DFT results

DFT-r2SCAN predicts that BAl₃P₂Sb₂ (space group Cm) has a density of states within about 0.2 eV of the Fermi level of 0.050 states/eV per atom.
DFT-r2SCAN predicts that AuCdCuZn (space group F-43m) has a volume of 15.6 Å³ per atom.
DFT-PBEsol gives Ba2TaSnO6 (space group P4/mmm) (at 16 GPa) a density of states within about 0.2 eV of the Fermi level of 0.292 states/eV per atom.
DFT-HSE06 gives zinc-blende HgSe (space group F-43m) (-3% biaxial strain in the (111) plane) an energy relative to the unstrained cell of 14.93 meV/atom and a mean in-plane stress, positive in tension of -2.687 GPa.
MACE-MPA-0 (machine-learned potential) predicts that CaAgSbO₄ (space group I-4) (remark: doubtful: it relaxed to a cell whose proportions differ from the given one's by over 8%) has a shear modulus (Hill average) of 9.33 GPa, a Young's modulus (Hill average) of 25.99 GPa, an elastic constant C11 of 49.09 GPa, an elastic constant C12 of 36.25 GPa, an elastic constant C13 of 35.99 GPa and an elastic constant C33 of 47.64 GPa.
EV93 predicts that MgGeF4 (space group Amm2) has a mean electronic relative permittivity of 2.915 and a long-wavelength refractive index (mean over directions) of 1.707.
DFT-r2SCAN gives Al2B4N3P3 (space group C222) a mean electron effective mass of 0.23 electron masses.
DFT-HSE06 predicts that Zn₃GaAlSe₆ (space group R3m) has a theoretical band gap of 0.22 eV.
DFT-PBEsol gives SrMgAu₂Ge₂ (space group P-3m1) a lowest optical phonon at the zone centre (negative if imaginary) of 53.18 cm⁻¹, a resistivity from phonons at 300 K (in the basal plane) of 27.07 μΩ cm, a resistivity from phonons at 300 K (along c) of 49.15 μΩ cm, an electron-phonon coupling constant λ of 0.606 and an electrons' mean free path at 300 K of 6.019 nm.
DFT-PBEsol gives AuZn₂Al₆ (space group P-62m) (remark: without LO-TO splitting) a highest zone-center phonon frequency of 309 cm⁻¹.
DFT-PBEsol gives LiLa₂RuO₆ (space group C2/m) (remark: not the ground state) a formation energy of -2.50 eV per atom.
HSE06+D3 predicts that Ga2Br4ICl (space group Cm) has a lowest optical phonon at the zone centre (negative if imaginary) of 59.01 cm⁻¹.
DFT-r2SCAN gives CaHfPt₂Sn (space group I-4m2) (on the lattice of CaTiPt2Sn) (remark: without LO-TO splitting) a highest zone-center phonon frequency of 209 cm⁻¹.
HSE06+BSE gives Ba3SiSe4O (space group R3m) a refractive index at 589 nm with excitons of 2.579.
PET-MAD-S 1.6 (machine-learned potential) predicts that Cu₂PbSTeSe (space group P2₁) has a volume of 25.2 Å³ per atom.
DFT-HSE06 gives KTaF₆ (space group Fm-3m) a volume of 23.9 Å³ per atom.
DD-r2SCANH+SOC predicts that K2S (space group Pnma) has a theoretical smallest direct gap of 4.683 eV.
DFT-HSE06 gives Cu7Ge (space group Fm-3m) (+0.75% shear strain between [110] and [001]) a theoretical band gap of 0.00 eV.
DFT-r2SCAN predicts that LaY₂NC₂ (space group P-3m1) (+2% biaxial strain in the (0001) plane) has a density of states within about 0.2 eV of the Fermi level of 1.067 states/eV per atom, an energy relative to the unstrained cell of 10.06 meV/atom and a mean in-plane stress, positive in tension of 4.466 GPa.
DFT-PBEsol gives ZnC4H4Se2S2 (space group C2) a shear modulus (Hill average) of 8.63 GPa, a Young's modulus (Hill average) of 22.08 GPa, a highest zone-centre vibration of the computed cell of 2944 cm⁻¹, an energy of mixing from ZnC4H4S4 and ZnC4H4Se4 in the C2 structure of 3.224 meV/atom, a Poisson's ratio (Hill average) of 0.279 and a longitudinal speed of sound in a polycrystal of 3.353 km/s.
DFT-r2SCAN gives Nb₃W₂Mo (space group P2/m) (+2.25% uniaxial strain along [001], other dimensions held) a mean distance to the nearest neighbour of 2.758 Å, a shortest distance from W to its first shell of neighbours of 2.717 Å and a longest distance from W to its first shell of neighbours of 3.334 Å.
DFT-PBEsol gives Be₃MgS₃Se (space group P3m1) an elastic constant C13 of 40.09 GPa, an elastic constant C33 of 180.2 GPa, an elastic constant C44 of 24.69 GPa, a Poisson's ratio (Hill average) of 0.295, a longitudinal speed of sound in a polycrystal of 6.788 km/s and a transverse speed of sound in a polycrystal of 3.663 km/s.
MACE-MPA-0 (machine-learned potential) gives LaZnPO (space group R-3m) (-3% uniaxial strain along [11-20]) an energy relative to the unstrained cell of 6.675 meV/atom and a uniaxial stress, positive in tension of -3.851 GPa.
DFT-PBEsol gives Cd₆Se₂Te₃S (space group C2) (remark: without LO-TO splitting) a highest zone-center phonon frequency of 194 cm⁻¹.